| crystal | space group | system | functional | remark | result |
|---|---|---|---|---|---|
| orthorhombic TaW2B4 | #71 | - | r2SCAN | - | R(589 nm) 68.69 %; refractive index at 589 nm 2.755; refractive index at 193 nm 2.170 |
| C2Cl4N3P | Cmcm | at 1 GPa | MS0 | doubtful | conduction-band effective mass 3.80 m_0 |
| monoclinic C7H5AtO2 | #4 | - | MS-PBEl | - | computed Eg (direct) 2.524 eV |
| trigonal V2MoSe4Te2 | #156 | - | rVV10 | - | computed band-gap energy 0.00 eV |
| monoclinic MgCdSn4O6 | #6 | - | rev-vdW-DF2 | - | formation energy per atom -1.51 eV/atom |
| monoclinic TaW2Mo8 | #12 | - | SevenNet-l3i5 (machine-learned potential) | - | min. optical phonon freq. at Γ (imag. as negative) 95.84 1/cm |
| trigonal TlNiGaF6 | #149 | - | PBEsol | - | conduction-band effective mass 3.73 m_0 |
| orthorhombic Si2CN4 | #41 | - | PBEsol | - | average volume per atom 13.4 Å³ per atom |
| orthorhombic Y3Cu4Ge4 | #71 | - | r2SCAN | - | average volume per atom 17.5 Å³ per atom |
| Pb4BiSbBr2 | P2/m | - | HSE12s | - | computed band-gap energy 0.00 eV |
| wolframite-type ScNbO4 | - | - | MACE-MPA-0 (machine-learned potential) | - | polycrystalline shear modulus in the Voigt-Reuss-Hill approximation 61.46 GPa; Young's modulus (Voigt–Reuss–Hill average) 163.0 GPa; Hill-averaged Poisson ratio 0.326; polycrystalline longitudinal sound velocity 7.174 km/s; shear sound speed (polycrystalline) 3.643 km/s; ΘD (elastic) 530.0 K |
| Ba2SrGaO | P4/mmm | - | LDA | - | average volume per atom 28.1 Å³ per atom |